Computed values

RbKCdF₄ (rubidium potassium cadmium fluoride) (I4mm, No. 107) by r²SCAN => minimum cadmium–fluorine bond distance d_min 2.20 Å, minimum potassium–fluorine bond distance d_min 2.62 Å, minimum rubidium–fluorine bond distance d_min 2.64 Å
intermetallic La₂RuGa (P2₁/m, No. 11) by r²SCAN => minimum ruthenium–gallium bond distance d_min 2.64 Å, minimum lanthanum–ruthenium bond distance d_min 2.84 Å
RbNaTlF3 (P21/m) by r²SCAN => minimum sodium–fluorine bond distance d_min 2.26 Å, minimum thallium–fluorine bond distance d_min 2.44 Å, minimum rubidium–fluorine bond distance d_min 2.77 Å
Pt8AuB5 (C2/m) by r²SCAN => minimum platinum–boron bond distance d_min 2.10 Å, minimum platinum–gold bond distance d_min 2.76 Å
intermetallic Pd₄PtCu (P2/m, No. 10) by r²SCAN => minimum palladium–copper bond distance d_min 2.69 Å, minimum palladium–platinum bond distance d_min 2.70 Å
PbPtNpO6 (P-31c) by r²SCAN => minimum platinum–oxygen bond distance d_min 2.02 Å, minimum neptunium–oxygen bond distance d_min 2.08 Å, minimum lead–oxygen bond distance d_min 2.52 Å
BiMgPuO₆ (bismuth magnesium plutonium oxide) (P3̄1c, No. 163) by r²SCAN => minimum plutonium–oxygen bond distance d_min 2.00 Å, minimum magnesium–oxygen bond distance d_min 2.09 Å, minimum bismuth–oxygen bond distance d_min 2.36 Å
intermetallic ScHfCu₄ (P4/mmm, No. 123) by r²SCAN => shortest Cu–Cu bond length 2.63 Å, minimum hafnium–copper bond distance d_min 2.70 Å, minimum scandium–copper bond distance d_min 2.70 Å
K3CeCl6 (R-3) by r2SCAN+U => minimum cerium–chlorine bond distance d_min 2.77 Å, minimum potassium–chlorine bond distance d_min 3.11 Å
RbAgSnTe3 (P21/m) by r2SCAN+rVV10 => shortest Ag–Ag bond length 2.81 Å, minimum silver–tellurium bond distance d_min 2.83 Å, minimum tin–tellurium bond distance d_min 2.89 Å, minimum rubidium–tellurium bond distance d_min 3.66 Å
Ce₂Ni₂₁B₆ (cerium nickel boride) (Fm3̄m, No. 225) by r²SCAN => minimum nickel–boron bond distance d_min 2.08 Å, shortest Ni–Ni bond length 2.40 Å, minimum cerium–nickel bond distance d_min 2.51 Å
Sb₁₇S₂₇ (P1, No. 1) by r2SCAN+rVV10 => minimum antimony–sulfur bond distance d_min 2.40 Å
ErYCl₃ (erbium yttrium chloride) (C2/m, No. 12) by r2SCAN+rVV10 => minimum erbium–chlorine bond distance d_min 2.66 Å, minimum yttrium–chlorine bond distance d_min 2.74 Å
intermetallic CuAg₃ (C2/m, No. 12) by r²SCAN => shortest Cu–Cu bond length 2.47 Å, minimum copper–silver bond distance d_min 2.68 Å, shortest Ag–Ag bond length 2.87 Å
Y4MgMn3O12 (P-1) by r2SCAN+U => minimum manganese–oxygen bond distance d_min 1.90 Å, minimum magnesium–oxygen bond distance d_min 2.03 Å, minimum yttrium–oxygen bond distance d_min 2.23 Å
Na5Tl2O5 (C2/m) by r²SCAN => minimum thallium–oxygen bond distance d_min 2.15 Å, minimum sodium–oxygen bond distance d_min 2.31 Å
Li₂CuPdF₆ (lithium copper palladium fluoride) (P1, No. 1) by r²SCAN => minimum lithium–fluorine bond distance d_min 1.86 Å, minimum copper–fluorine bond distance d_min 1.91 Å, minimum palladium–fluorine bond distance d_min 2.16 Å
CaMgInGa (F-43m) by r²SCAN => minimum calcium–gallium bond distance d_min 3.11 Å, minimum calcium–indium bond distance d_min 3.11 Å, minimum magnesium–indium bond distance d_min 3.11 Å
LaBi₂O₄F (P4/mmm, No. 123) by r²SCAN => minimum bismuth–oxygen bond distance d_min 2.23 Å, minimum lanthanum–oxygen bond distance d_min 2.48 Å, minimum bismuth–fluorine bond distance d_min 3.27 Å
silver hexafluorotantalate (AgTaF₆) (P4₂/mcm, No. 132) by r²SCAN => minimum tantalum–fluorine bond distance d_min 1.91 Å, minimum silver–fluorine bond distance d_min 2.40 Å
Y4Ti3SnO14 (R-3m) by r²SCAN => minimum titanium–oxygen bond distance d_min 1.96 Å, minimum tin–oxygen bond distance d_min 2.05 Å, minimum yttrium–oxygen bond distance d_min 2.18 Å
NaBeBO₃ (P1̄, No. 2) by r²SCAN => minimum boron–oxygen bond distance d_min 1.36 Å, minimum beryllium–oxygen bond distance d_min 1.58 Å, minimum sodium–oxygen bond distance d_min 2.25 Å
B2 ScCd (Pm-3m) by r²SCAN => minimum scandium–cadmium bond distance d_min 3.05 Å
Al₂Ge₂O₇ (C2/m, No. 12) by r²SCAN => minimum germanium–oxygen bond distance d_min 1.69 Å, minimum aluminum–oxygen bond distance d_min 1.87 Å